an interstitial O2 molecule in amorphous InGaZnO4 of low density (5.24 g/cm³), mean over sites beside voids
functional: DD-PBE0 + transition-state theory with r²SCAN prefactors
remark: a learned potential made the glass; not checked against measurements; only 4 of 8 sites gave a value; it may sooner change its charge at most sites; a lower hop is often missed; one hop doesn't show how mobile it is
log₁₀(k/s⁻¹) of the lowest-barrier O₂ migration hop at 100 °C, q = 0: -16.7
log₁₀(k/s⁻¹) of the lowest-barrier O₂ migration hop at 250 °C, q = 0: -8.8
log₁₀(k/s⁻¹) of the lowest-barrier O₂ migration hop at 400 °C, q = 0: -4.5